With HSE06, we obtain for AgCuSe₄Y₂ [#6] (remark: doubtful: it includes the strain energy of another functional's geometry) an energy of mixing from YCuSe2 and YAgSe2 in the P2/m structure of 11.13 meV/atom.